First-principles data

With optB88-vdW//r2SCAN+rVV10, we obtain for the reaction [C6H6N]* + ZrCl4 → Cl* + [C6H6N]ZrCl3 at a full inhibitor layer of aniline (bound by aniline + OH* → C6H6N* + H2O; 4.2 per nm²), less one molecule per cell, on a-HfO2 with an OH site density of 6.7 sites/nm² (1.19 nm² supercell) (remark: not checked against measurements; in the adsorbed product the ligand only bridges to the surface; one patch of a glass that a learned potential made) a reaction energy from the separated reactants to the adsorbed products of -0.82 eV.